Simulation summary

| Compound | Case | Theory | Remark | Result |
|---|---|---|---|---|
| Al-substituting Cu at the [001] symmetric tilt Σ5 (310) grain boundary in CsCl-type RhAl | A = 0.84 nm² per solute | DFT-r2SCAN | not checked against measurements | impurity segregation energy at the most favourable site with respect to a substitutional lattice site in bulk RhAl (negative = exothermic) -0.21 eV |
| S_Rh at the RhAl(110)/α-quartz SiO₂(0001) coincidence interface with O-terminated SiO₂ | substituting at the most open Rh lattice site, areal density one solute per 1.25 nm², 10:6 cell matching, rotation angle 0°, SiO₂ in-plane strains of 0.9% and -1.1% | DFT-r2SCAN | not checked against measurements; an idealized interface, with no sites tried inside the SiO2; the partner has distorted | segregation energy from substitutional solution in the RhAl bulk (negative when the solute is bound) -6.01 eV |